Calculated properties

HSE06 hybrid DFT gives NiIrMo2 [I4/mmm, No. 139] a computed band gap of 0.0 eV.